DFT results

β-HgCu₂I₄ by GFN1-xTB (tight binding) => bulk modulus B 19 GPa